At the rVV10 level, SnHfSe2Te2 (C2/m) (biaxial ε∥ = +1%, (100) plane) shows a lowest zone-center optical phonon frequency (negative if imaginary) of 12.41 1/cm.
At the PET-OMAD-S (machine-learned potential) level, half-Heusler HfPtGe (F-43m) (+1.2% uniaxial strain along [001]) shows a lowest zone-center optical phonon frequency (negative if imaginary) of 166.5 1/cm, a κl,avg (300 K) of 16.62 W m⁻¹ K⁻¹, a lattice contribution to the thermal conductivity normal to the c axis at room temperature of 16.76 W m⁻¹ K⁻¹, a κph ∥ c at room temperature of 16.34 W m⁻¹ K⁻¹ and an orientation-averaged phonon thermal conductivity at room temperature for isotopically pure material of 16.99 W m⁻¹ K⁻¹.